rev-vdW-DF2 run on Sc2GeSb2Se7 (space group P-3m1), +1.5% biaxial strain in the (0001) plane finished: perpendicular strain ε⊥ along the (0001) normal = -1.173 %
PBEsol run on β-Si3N4, (0001) biaxial strain, ε = -0.5% finished: perpendicular strain ε⊥ along the (0001) normal = 0.219 %